When the Si⁰–Si²⁺–O diffusion pathway for arsenic at the interface between (111) silicon and SiO2 (model A, entry 8: Si–Si = 2.41 Å, Si–O–Si = 130°) subjected to -7.0% strain is calculated with PET-MAD (a learned potential), the defect formation energy relative to the atom in c-Si is 3.80 eV and the reaction energy of the hop is 0.499 eV. When Ge hopping along Si¹⁺-O-Si³⁺ at a Si(111)/SiO2 interface, model A (across 4: Si-O-Si 124°) at -5.0% strain is calculated with PET-MAD (a learned potential), the defect formation energy relative to the atom in c-Si is 1.64 eV and the reaction energy of the hop is 0.708 eV.